When the (11-20) surface of Rb2HfF6 in P-3m1 (9.1 Å film) is calculated with r²SCAN, the avg. NN distance r_NN is 2.166 Å, the slab thickness between the outermost nuclei is 8.803 Å and the min. internuclear distance is 1.948 Å.
When the (100) surface of Nb2Ti3C5 in C2/m (8.9 Å film) is calculated with r²SCAN, the avg. NN distance r_NN is 2.069 Å, the slab thickness between the outermost nuclei is 7.690 Å and the min. internuclear distance is 1.995 Å.
When a GaAl4N5(1 0 0) slab in #82 (13.9 Å film) is calculated with HSE, the avg. NN distance r_NN is 1.866 Å, the slab thickness between the outermost nuclei is 13.36 Å and the min. internuclear distance is 1.809 Å.
We ran r²SCAN on a Sr4RhAg2(1 1 0) slab in #12 (4.4 Å film) and found that its avg. NN distance r_NN is 2.831 Å, its slab thickness between the outermost nuclei is 5.165 Å and its min. internuclear distance is 2.584 Å.